formula & symmetry & system & theory & remark & surface energy [J/m²] \\
\hline
Zr3Ir2NiZnAl2 & Amm2 & (010) surface, 12.2 Å film & HSE06 & doubtful: it includes the strain energy of another functional's geometry & 2.4 \\
(110) YbAu$_{2}$ surface & I4/mmm, #139 & 10.3 Å film & SG4 & doubtful: it includes the strain energy of another functional's geometry & 0.8 \\
(010) AgF$_{2}$ surface & Pbcn, #60 & 5.3 Å film & PET-MAD-S 1.6 (machine-learned potential) & - & 0.8 \\
(010) LaYNiCu surface & Amm2, #38 & 11.3 Å film & LDA & doubtful: it includes the strain energy of another functional's geometry & 1.3 \\
(110) Al$_{2}$GeS surface & I$\bar{4}$2d, #122 & 5.9 Å film & HSE06 & doubtful: it includes the strain energy of another functional's geometry & 0.8 \\
(001) YGe surface & I4$_{1}$/amd, #141 & 16.0 Å film & r2SCAN+rVV10 & doubtful: it includes the strain energy of another functional's geometry & 1.1 \\
(10$\bar{1}$0) Nb$_{2}$RhAl$_{3}$ surface & P6$_{3}$/mmc, #194 & 13.5 Å film & PET-OMat-S (machine-learned potential) & - & 1.8 \\
(001) LiMgCl$_{2}$Br surface & P2$_{1}$/m, #11 & 9.0 Å film & PET-OMat-S (machine-learned potential) & - & 0.2 \\
(11$\bar{2}$0) CsGeBiBr$_{6}$ surface & P312, #149 & 14.5 Å film & PBEsol & - & 0.1 \\
(100) MgSc$_{2}$Sn$_{2}$ surface & P4/mbm, #127 & 7.4 Å film & HSE06 & doubtful: it includes the strain energy of another functional's geometry & 1.2 \\
(100) Cu$_{2}$GeSSe$_{2}$ surface & Cmc2$_{1}$, #36 & 11.5 Å film & r2SCAN+rVV10 & - & 0.4 \\
(101) VMo$_{4}$Ge$_{3}$ surface & I4/mcm, #140 & 8.7 Å film & PBEsol & - & 2.1 \\
CaAl2Te4 & I422 & (100) surface, 16.0 Å film & PET-MAD-S 1.6 (machine-learned potential) & - & 0.1 \\
(10$\bar{1}$0) C14 CeOs$_{2}$ surface & P6$_{3}$/mmc, #194 & 13.8 Å film & PET-OMat-S (machine-learned potential) & - & 1.8 \\
(110) Pd$_{3}$CuGa$_{2}$ surface & P4/mmm, #123 & 8.9 Å film & r2SCAN & - & 1.0 \\
(110) CsTiSeS$_{2}$ surface & P$\bar{1}$, #2 & 10.3 Å film & LDA & doubtful: it includes the strain energy of another functional's geometry & 0.8 \\
Nb5In2 & C2/m & (100) surface, 5.0 Å film & r2SCAN+SOC & doubtful: it includes the strain energy of another functional's geometry & 2.0 \\
(110) SrInP surface & P4/nmm, #129 & 9.1 Å film & vdW-DF-C09 & doubtful: it includes the strain energy of another functional's geometry & 0.6 \\
Sc3Se2S & Immm & (001) surface, 17.1 Å film & r2SCAN+SOC & - & 0.7 \\
(110) Ti$_{3}$RuZn$_{2}$ surface & P4/mmm, #123 & 10.9 Å film & HSE06 & doubtful: it includes the strain energy of another functional's geometry & 2.2 \\
ScPtNiGa & P-6m2 & (11-20) surface, 6.2 Å film & PBEsol & - & 1.7 \\
(100) Pd$_{4}$AgSn surface & C2/m, #12 & 8.4 Å film & PET-OMAD-S (machine-learned potential) & - & 1.6 \\
(111) MoZn$_{3}$ surface & Pm$\bar{3}$m, #221 & 8.8 Å film & HSE06 & doubtful: it includes the strain energy of another functional's geometry & 2.1 \\
(010) La$_{2}$ZnSi surface & P2$_{1}$/m, #11 & 6.2 Å film & r2SCAN+SOC & doubtful: it includes the strain energy of another functional's geometry & 1.0 \\
La2CoSi & R3m & (11-20) surface, 8.1 Å film & PBEsol & - & 1.1 \\
(11$\bar{2}$0) AuAgCuIn surface & P3m1, #156 & 8.9 Å film & PBEsol & - & 0.7 \\
Nb2Pd & I4/mcm & (101) surface, 9.9 Å film & PBEsol & - & 2.4 \\
(010) HgZnSSe surface & Pm, #6 & 18.1 Å film & PET-MAD-S 1.6 (machine-learned potential) & - & 0.2 \\
Pb2SnS2Se & P-3m1 & (11-20) surface, 8.4 Å film & r2SCAN & - & 0.2 \\
RbSrCl2Br & P4/mbm, #127 & (101) slab, film 9.4 angstroms in thickness & r2SCAN & - & 0.3 \\
SrBiO2Br & P21/m & (010) surface, 4.2 Å film & r2SCAN+D3(BJ)-ATM & - & 0.5 \\
Si7C & I-42m & (100) surface, 10.3 Å film & r2SCAN & - & 1.9 \\